| formula | case | theory | adsorbate-induced VL shift vs. the surface before adsorption [eV] |
|---|---|---|---|
| α-cristobalite SiO2(101) with 4.9 single silanols per nm² | intact adsorbed CF3COOH, coverage 0.61 per nm² | r2SCAN on r2SCAN+rVV10 geometries | 0.01 |